DFT results

| crystal | symmetry | case | theory | theoretical E_gap [eV] |
|---|---|---|---|---|
| GeSi₃ | R3m | +1.5% biaxial strain parallel to (0001) | r²SCAN+rVV10 | 0.63 |